Calculations on an In atom (bonded to 5 O at 2.04 to 2.38 Å) in amorphous InGaZnO_x (In/Ga/Zn molar ratio 5/1/3) (defect-free, melt-quenched sample 5) with HSE06 on r2SCAN geometries (remark: such values missed their lab check, which had only other elements; a learned potential made the glass) yield a C_Q(¹¹⁵In) of 202 MHz.
With DFT-HSE06, we obtain for H_i defect in amorphous In-Sn oxide, cation ratio In:Sn = 5:1 (mean across sites) (remark: a learned potential made the glass; not checked against measurements; the RPA puts such levels lower in energy) an E_c − E(+1/-1) (q = -1: hydride only) of -1.51 eV.
With DFT-r2SCAN, we obtain for an ordered substitutional alloy with Zn occupying 1/16 of the Ru sites in Ru (space group P63/mmc, hexagonal) (neutral Ru15Zn supercell, space group P-6m2, uniaxial tension along [0001], all other stress components relaxed) (remark: run without spin, though a magnetic state lies lower at the highest stress) an interatomic distance for the most elongated Ru–Ru neighbor pair under 12.5% tensile strain of 3.026 Å, an interatomic distance for the most elongated Ru–Ru neighbor pair under 15% tensile strain of 3.113 Å and an interatomic distance for the most elongated Ru–Ru neighbor pair under 17.5% tensile strain of 3.201 Å.
Calculations on the Au_Si defect in 4H-CSi (4H polytype, charge 0, spin 3/2, on the hexagonal site of Si, about C3v symmetry, nucleus: C with 4 Si at 1.87 to 1.89 Å, 4.77 Å from the atom with the most spin, mean of 6 alike) with r2SCAN on HSE06 geometries (remark: in a test radical the isotropic part was over 25% off the all-electron value) yield an A_iso(¹³C) of 5.81 MHz and a dipolar ¹³C hyperfine coupling constant T (A∥ = a_iso + 2T) of 1.64 MHz.
With binary-encounter-Bethe (BEB) theory on G0W0 levels//ωB97X-D3(BJ), we obtain for gaseous In(CF3)2 (name: bis(trifluoromethyl)indium) (remark: not checked against measurements) an electron-impact TICS at 70 eV of 13.3 Å², an electron-impact TICS at 100 eV of 14.2 Å², an electron-impact TICS at 200 eV of 13.1 Å², an electron-impact TICS at 500 eV of 8.70 Å² and an electron-impact TICS at 1000 eV of 5.56 Å².
With RPBE//rev-vdW-DF2, we obtain for hydrogen-assisted abstraction MoOCl3* + H* → MoOCl2* + HCl* on Mo(110) precovered with 10.7 H per nm² (1.12 nm² surface supercell) (remark: it may split as it lands; the barrier may be too high, as the path starts above the reactants' lowest state; the path's real top is probably higher; only an estimate, as no saddle converged) an energy barrier measured from the isolated adsorbed reactants of 1.62 eV.
With DFT-r2SCAN, we obtain for an H atom (of a hydroxyl; nearest O at 0.983 and 1.73 Å; its O has In at 2.15 Å (which has 5 O), In at 2.20 Å (6 O)) at an O vacancy holding two H (charge 0; as one H on metal and a hydroxyl; the missing O was bonded to 3 In; nearest metals In at 2.0 Å, In at 2.2 Å, In at 2.3 Å, Zn at 3.0 Å and In at 3.2 Å) in InGaZnO4 in the amorphous phase (remark: such values missed their lab check, which had only other elements; a learned potential made the glass; includes a lasting rearrangement of the glass) a ²H quadrupole coupling constant C_Q of 0.230 MHz and an EFG asymmetry parameter η of 0.06.
Calculations on a nearest-neighbor N_O–Ta_Hf pair in m-HfO2 (charge +1, spin 1/2, on the O site with 3 Hf at a mean 2.08 Å, about C1 symmetry, nucleus: Ta with 6 O at 1.94 to 2.17 Å and 1 N at 2.02 Å, part of the defect, 2.02 Å from the atom with the most spin) with PBEsol on HSE06 geometries (remark: transition-metal guests' couplings missed their lab check; this charge is never the stable one; the isotropic part lacks core polarization) yield a tantalum-181 axial hyperfine constant (A∥ − a)/2 of -2.48 MHz.